Simulation summary

When a neutral Ge vacancy (next to 4 Ge) in GeSi2 (P3m1) (36-atom cell, Ge-rich) is calculated with LDA, the defect formation energy is 2.20 eV.
When the (11-20) face of rhombohedral AgCuBr2 (R3m) (film 8.1 angstroms in thickness) is calculated with PBEsol, the EA is 4.31 eV.
When monoclinic Ta3Se2S2 (Cm) is calculated with PBE, the cell volume per atom is 18.7 Å3/atom.
We ran PBE on the (11-20) face of hexagonal indium(III) nitride (film 7.1 angstroms in thickness) and found that its calculated VBM–CBM gap is 0.54 eV. Experiment gives bulk InN (P63mc) a band gap of 0.7 eV (approximate).
When trigonal NbTaN (P31m) is calculated with PBE, the density of states N(E) averaged over approximately EF ± 0.4 eV is 0.397 states/eV per atom.
We ran MACE-MPA-0 (machine-learned potential) on the (010) face of orthorhombic FeMnB2 (Pmc21) (film 12.1 angstroms in thickness) and found that its surface energy per unit area is 2.74 J/m².
When cubic FeAl (iron monoaluminide) (Pm-3m) is calculated with PW91 (remark: doubtful: it includes the strain energy of another functional's geometry), the enthalpy of formation is -0.32 eV per atom. In experiments on FeAl (Pm-3m), the formation enthalpy is -50 kJ/mol (B2).
We ran PBE on PtPdRu2Ni2Si3 (Amm2) (remark: doubtful: it includes the strain energy of another functional's geometry) and found that its enthalpy of formation is -0.53 eV per atom.
When the (100) surface of theta-Al2Cu (I4/mcm) (11.9 Å film) is calculated with PW91, the calculated VBM–CBM gap is 0.00 eV. Measurements on bulk Al2Cu (Al2Cu type, I4/mcm) find a band gap of 0 eV (a metal, no gap).
We ran MACE-MPA-0 (machine-learned potential) on a neutral P vacancy defect (VP) in rhombohedral AlGaNP (R3m) (28-atom cell, chemical potentials of the pure elements) and found that its defect formation energy is 1.89 eV.
We ran PBE on the (001) face of monoclinic HfTiO4 (hafnium titanate) (P2/c) (film 10.3 angstroms in thickness) and found that its ⟨dNN⟩ is 1.947 Å, its slab thickness between the outermost nuclei is 8.685 Å and its minimum distance between any two atoms is 1.828 Å.
When orthorhombic TiO2 (titania) (Pnma) is calculated with PBE (remark: doubtful: it includes the strain energy of another functional's geometry), the enthalpy of formation is -3.01 eV per atom. In experiments on TiO2 (phase not stated), the formation enthalpy is -944.7 kJ/mol (298 K).
We ran PBE on zinc-blende aluminum nitride and found that its a is 4.411 Å, its mass density is 3.171 g/cm³, its ⟨dNN⟩ is 1.910 Å and its minimum distance between any two atoms is 1.910 Å. Measurements on it find a = 4.38 Å (zincblende). Measurements on AlN (point group 6mm, P63mc) find a density of 3.26 g/cm³.
We ran SevenNet-0 (machine-learned potential) on monoclinic Al4ScYN6 (Cm) and found that its GH is 73.24 GPa, its Young's modulus (Voigt–Reuss–Hill average) is 192.8 GPa and its Poisson's ratio νH in the Hill approximation is 0.316.
When monoclinic SnPb4Te4S (C2/m) is calculated with MACE-MPA-0 (machine-learned potential), the bulk elastic modulus is 39 GPa.
We ran r²SCAN+rVV10 on Se substituting for S in V5S4 (I4/m) (1 in 12) and found that its density of states N(E) averaged over approximately EF ± 0.4 eV is 0.602 states/eV per atom.
We ran PBEsol on the (001) surface of ZrVP (Pnma) (7.8 Å film) and found that its surface energy per unit area is 2.53 J/m².
When a neutral Al-on-P antisite defect (AlP) (site 3 of 3) in trigonal Al2Ga4P3As3 (P3m1) (36-atom simulation cell) is calculated with LDA (remark: doubtful: the moment doesn't fit the electron count, so bands are partly filled on this k-mesh), the net μ_spin per cell is 0.532 μ_B and the highest spin moment of any atom is 0.048 μ_B.
When SiGe5N8 (Pm) is calculated with MACE-MPA-0 (machine-learned potential), the Si3N4–Ge3N4 mixing energy (P63/m endmembers as reference) is 7.278 meV per atom.
When the (100) face of ferroelectric orthorhombic hafnium dioxide (film 5.2 angstroms in thickness) is calculated with SevenNet-0 (machine-learned potential), the surface energy per unit area is 1.06 J/m².
When orthorhombic PtNiGeSi (Pmn21) is calculated with MACE-MPA-0 (machine-learned potential), the lowest optical-branch frequency at the BZ center (negative for an imaginary mode) is 62.95 cm⁻¹.
When the (110) face of tetragonal MoGeSi (I4mm) (film 6.8 angstroms in thickness) is calculated with WC, the calculated VBM–CBM gap is 0.00 eV.
We ran r2SCAN on Cu6PtNi (P-6m2) and found that its cell volume per atom is 11.9 Å3/atom.
When the (100) face of T′-lanthanum cuprate (film 10.0 angstroms in thickness) is calculated with PBEsol+D3(BJ) (remark: doubtful: it includes the strain energy of another functional's geometry), the surface energy per unit area is 1.49 J/m².
We ran PET-OMAD-S (machine-learned potential) on the (0001) face of hexagonal Nb3Te4 (P63/m) (film 7.3 angstroms in thickness) and found that its surface energy per unit area is 0.88 J/m².
When Ba2ScGaO4F2 (I4/mmm) is calculated with r²SCAN+rVV10, the bulk elastic modulus is 137 GPa.
We ran rSCAN on WMoN (I-4m2) and found that its density of states N(E) averaged over approximately EF ± 0.2 eV is 0.611 states/eV per atom.
When the (110) face of tetragonal TlCsClI (P4mm) (film 6.8 angstroms in thickness) is calculated with r2SCAN, the EA is 1.31 eV.
We ran HSE06@PBE on a sheet of In2AlSe3 and found that its EA is 3.64 eV.
We ran PET-OMat-S (machine-learned potential) on the (0001) face of C40 chromium disilicide (film 8.5 angstroms in thickness) and found that its surface energy per unit area is 1.68 J/m².
We ran PET-OMat-S (machine-learned potential) on tetragonal Sr4H4BrCl3 (I4mm) and found that its GH is 22.16 GPa, its Young's modulus (Voigt–Reuss–Hill average) is 55.14 GPa, its maximum zone-centre vibrational frequency of the computational cell is 946.3 cm⁻¹, its SrHBr–SrHCl mixing energy (P4/nmm endmembers as reference) is 5.177 meV per atom, its Poisson's ratio νH in the Hill approximation is 0.244 and its vL (polycrystal) is 4.247 km s⁻¹.
When the (110) face of tetragonal CuNiCo (I4mm) (film 5.3 angstroms in thickness) is calculated with PBEsol, the net magnetization is 0.82 Bohr magnetons per atom.